Calculated properties

MACE-MPA-0 (machine-learned potential) gives RbKCu2H4 [F-43m] (remark: doubtful: the cell and its end members may not have kept one structure) an energy of mixing ΔE$_{mix}$ (reference states: KCuH$_{2}$ and RbCuH$_{2}$, both in space group I$\bar{4}$2d) of 3.005 meV per atom. r2SCAN predicts that W at the Nb position in Cu$_{2}$NbZr$_{3}$ [P4/mmm, #123] (1 out of 4) has an a-axis lattice constant of 3.306 Å, a c-axis lattice parameter of 10.01 Å, a mean dopant-site bond length (CN = 14) of 3.070 Å and a volumetric strain based on volume per atom of -0.750 %. r²SCAN+D3(BJ) predicts that V$_{2}$MgO$_{5}$ [Cmcm, #63] has an electron band mass of 2.70 m_e. OFR2 predicts that MoW$_{3}$Ge$_{2}$Si$_{6}$ [C2/m, #12] has an electronic density of states near the Fermi level (within about 0.4 eV) of 0.143 states/eV per atom.